First-principles data

Compound	Space group	Method	Remark	Excess enthalpy over a mechanical mixture of Cc Mg<sub>2</sub>CdTe<sub>3</sub> and Cc Mg<sub>2</sub>CdSe<sub>3</sub> [meV/atom]
Mg4Cd2TeSe5	P1	DFT-HSE06	doubtful: it includes the strain energy of another functional's geometry	10.41